Simulation summary

## surface reaction TiCl4(ad) → TiCl3(ad) + Cl(ad) on the Si termination of C54-TiSi2(111) in the presence of 17.6 preadsorbed Ti atoms per nm², supercell area of 1.36 nm²
harmonic transition-state theory on r2SCAN+rVV10//rev-vdW-DF2 results
remark: the same calculation in rev-vdW-DF2 missed its lab check on clean surfaces' barriers; the program warned about an electronic state; may be too fast, as any rise to the separated fragments isn't counted
log10 of the reaction probability per collision from the gas (300 °C): 0.0

## orthorhombic dimolybdenum carbide, r²SCAN geometry, a < c < b setting
LAK results
product ρλ of resistivity and mean free path (constant mean free path, along a): 9.65 ×10⁻¹⁶ Ω m²
product ρλ of resistivity and mean free path (constant mean free path, along b): 13.9 ×10⁻¹⁶ Ω m²
product ρλ of resistivity and mean free path (constant mean free path, along c): 9.41 ×10⁻¹⁶ Ω m²
product ρλ of resistivity and mean free path (constant mean free path, from the conductivity's mean over directions): 10.7 ×10⁻¹⁶ Ω m²

## electron-attachment-induced cleavage of vapor-phase TaCl2I into neutral TaCl2 and the atomic iodine anion
ωB97M-V//ωB97X-D3(BJ) results
remark: not checked against measurements; a ground state's spin is unsure
thermochemical threshold energy at 0 K: 0.35 eV

## amorphous In2O3, O atom (bonded to 4 In; 3.93 Å from the defect) at interstitial H (charge +1; as a hydroxyl; nearest metals In at 2.5 Å, In at 2.5 Å, In at 2.7 Å, In at 2.8 Å and In at 2.9 Å)
DFT-r2SCAN results
remark: such values missed their lab check; a learned potential made the glass
quadrupole coupling C_Q of ¹⁷O: 1.75 MHz
field-gradient asymmetry η: 0.59

## gas-phase reaction In(OMe)3 → In(OMe)2 + OMe
a collision-limit estimate on PBE0-D3(BJ) results
remark: not checked against measurements
log10 of an upper bound on the high-pressure rate constant in s⁻¹ (200 °C): -9.0
log10 of an upper bound on the high-pressure rate constant in s⁻¹ (300 °C): -4.1
log10 of an upper bound on the high-pressure rate constant in s⁻¹ (400 °C): -0.7

## clean Ru(0001), (1-ethyl-1,4-cyclohexadiene)(ethylbenzene)ruthenium adsorbed on a full inhibitor layer of acetylacetone (enol) (bound by Hacac → C5H7O2* + ½ H2; 2.5 per nm²), surface cell area 1.57 nm²
transition-state theory on optB88-vdW//r2SCAN+rVV10 results
remark: not checked against measurements; with estimated vibrations
Arrhenius activation energy of molecular desorption (250 °C): 1.13 eV
log10 of the rate constant of molecular desorption in s⁻¹ (150 °C): 5.6
log10 of the rate constant of molecular desorption in s⁻¹ (250 °C): 8.2
log10 of the rate constant of molecular desorption in s⁻¹ (350 °C): 9.9

## random diamond-cubic Si0.917Ge0.083 alloy
DFT-r2SCAN results
lattice constant a: 5.461 Å
mean Ge-Ge bond length: 2.437 Å
mean Ge-Si bond length: 2.395 Å
mean Si-Si bond length: 2.359 Å

## unsupported (101) nanosheet comprising 8 cationic layers of orthorhombic Pca21-HfO2, polar axis along c, uptake of 3 HCl per face per 36 Å² cell, face polarity as cut
r2SCAN+rVV10 results
remark: not checked against measurements; the film left that phase as it relaxed, and what it became depends on the search
change from the bulk in the spacing between cation layers 1 and 2 (counted from the polarization's positive face): 6.1 %
change from the bulk in the spacing between cation layers 2 and 3 (counted from the polarization's positive face): 7.3 %
change from the bulk in the spacing between cation layers 3 and 4 (counted from the polarization's positive face): 5.9 %
change from the bulk in the spacing between cation layers 4 and 5 (counted from the polarization's positive face): 7.7 %
change from the bulk in the spacing between cation layers 5 and 6 (counted from the polarization's positive face): 5.6 %
change from the bulk in the spacing between cation layers 6 and 7 (counted from the polarization's positive face): 7.5 %

## amorphous In-Zn oxide (In:Zn = 2:1), O atom (bonded to 4 In; 3.49 Å from the defect) at an O vacancy holding two H (charge +2; as one H on metal and a hydroxyl; the missing O was bonded to 4 In; nearest metals In at 2.1 Å, In at 2.2 Å, In at 2.7 Å, In at 3.1 Å and In at 3.5 Å)
DFT-r2SCAN results
remark: such values missed their lab check; a learned potential made the glass
quadrupole coupling C_Q of ¹⁷O: -2.20 MHz
field-gradient asymmetry η: 0.67

## the aqueous oxidation of the Ge-Si bond of GeH(SiH3)(OH)-SiH3 (a cluster model of SiGe) by HO2⁻, 3 further explicit waters, etchant at 1 mol/L, multistep oxidation
ωB97M-V/C-PCM//B3LYP-D4 results
remark: this method missed its lab check; the vibrations don't confirm a saddle
Gibbs energy of the first transition state relative to the separated reactants (Si-O forms, 25 °C): 24.4 kJ/mol

## pyridine adsorbed on bare rutile TiO2(110), undissociated, 0.87 molecules/nm²
r2SCAN+rVV10 results
remark: depends on the slab's thickness
adsorption energy (negative if bound): -1.52 eV

## In_i in amorphous Si2N2O, E_F halfway between the valence and conduction band edges
HSE06 on r2SCAN geometries results
remark: not checked against measurements; a learned potential made the glass
most stable charge state: 1 e

## gas-phase dissociative electron attachment e⁻ + Zr(vinyl)Cl3 → ZrCl3 + C2H3⁻
PBE0-D3(BJ)//ωB97X-D3(BJ) results
remark: not checked against measurements
thermochemical threshold energy at 0 K: 2.79 eV

## wurtzite AlN with Sb on 4.17% of the cation sites, stress-free, one quasi-random Al46Sb2N48 cell
DFT-HSE06 results
remark: not checked against measurements
lattice constant a: 3.119 Å
lattice constant c: 5.044 Å

## gas-phase reaction [GaH2I]2 → 2 GaH2I
a collision-limit estimate on ωB97M(2)//PBE0-D3(BJ) results
remark: not checked against measurements
log10 of an upper bound on the high-pressure rate constant in s⁻¹ (200 °C): 7.7
log10 of an upper bound on the high-pressure rate constant in s⁻¹ (300 °C): 9.5
log10 of an upper bound on the high-pressure rate constant in s⁻¹ (400 °C): 10.7

## clean RuAl(110), surface Ru atom (bonded to 6 Al and 4 Ru, and to Ta and Cl of the adsorbate; 0.1 Å above the adsorbate-free surface's top heavy atom; one of 2 alike) beside reacted TaCl5 (split into Cl4Ta (on Al and Ru) and Cl (on Al and Ru)), adsorbed at a surface density of 1.00 × 10¹⁴ per cm²
PBEsol ΔSCF on r2SCAN+rVV10 geometries results
remark: its lab check passed, but had no case like this; its calibration, in a metal, may not carry over; other products may be lower
core-level Ru 3d5/2 binding energy (from the Fermi level, calibrated to one measured line): 279.18 eV